Computed values

Formula; Space group; System; Theory; Remark; Result
SrCaLa2Rh; No. 123; -; MACE-MPA-0 (machine-learned potential); -; formation energy from the elements -0.30 eV/atom
Cd2Fe3Si; No. 166; +1.6% biaxial strain in the (0001) plane; SevenNet-0 (machine-learned potential); without LO-TO splitting; highest optical phonon frequency at Γ 387 1/cm